DFT results

r2SCAN gives C14 YMg2 (P63/mmc) a minimum Mg–Mg interatomic distance of 2.95 Å and a shortest Y–Mg distance of 3.53 Å.